Computed values

HSE06 on r²SCAN geometries predicts that a Zn atom (bonded to 4 O; 3.62 Å from the defect) at an O vacancy holding one H (charge -1; as H on metal; the missing O was bonded to 1 Ga and 2 Zn; nearest metals Zn at 1.5 Å, Zn at 2.1 Å, Ga at 2.7 Å, Ga at 2.9 Å and Ga at 3.4 Å) in amorphous Ga-Zn-O with Ga:Zn = 1:1 (remark: such values missed their lab check; a learned potential made the glass; metals trap two of the electrons) has a ⁶⁷Zn NMR quadrupolar coupling parameter C_Q of -19.6 MHz.